{"formula": "Cu2S", "sg": "P43212", "case": "interstitial H", "xc": "the study of a defect in HSE06 (with r2SCAN's lattice and size correction)", "depth of the defect donor level from the conduction band edge (HSE06 hybrid functional) [eV]": 1.40, "defect acceptor charge transition level (CTL) relative to EV from the HSE06 hybrid functional [eV]": 1.06, "HSE06-calculated depth ΔE of the deepest defect level from the closer of Ec and Ev [eV]": 0.65, "HSE06 formation energy of H_i⁺ at the VBM (H2 gas reference) [eV]": 1.83}
{"formula": "Bi2 Cu3 La1 O3 Se3", "sg": "Pmmn", "case": "H interstitial (H_i)", "xc": "the study of a defect in HSE06 (with r2SCAN's lattice and size correction)", "depth of the defect donor level from the conduction band edge (HSE06 hybrid functional) [eV]": 0.63, "defect acceptor charge transition level (CTL) relative to EV from the HSE06 hybrid functional [eV]": 1.21, "HSE06-calculated depth ΔE of the deepest defect level from the closer of Ec and Ev [eV]": 0.63, "HSE06 formation energy of H_i⁺ at the VBM (H2 gas reference) [eV]": 0.71}
{"formula": "Ba2 Hf1 O12 Sr2 Zr3", "sg": "Pm", "case": "vacancy on the O sublattice (VO)", "xc": "the study of a defect in HSE06 (with r2SCAN's lattice and size correction)", "depth of the defect donor level from the conduction band edge (HSE06 hybrid functional) [eV]": 0.69}
{"formula": "As1 B2 P1", "sg": "I-42d", "case": "H interstitial (H_i)", "xc": "the study of a defect in HSE06 (with r2SCAN's lattice and size correction)", "depth of the defect donor level from the conduction band edge (HSE06 hybrid functional) [eV]": 0.81, "defect acceptor charge transition level (CTL) relative to EV from the HSE06 hybrid functional [eV]": 1.05, "HSE06-calculated depth ΔE of the deepest defect level from the closer of Ec and Ev [eV]": 0.81, "HSE06 formation energy of H_i⁺ at the VBM (H2 gas reference) [eV]": 2.34}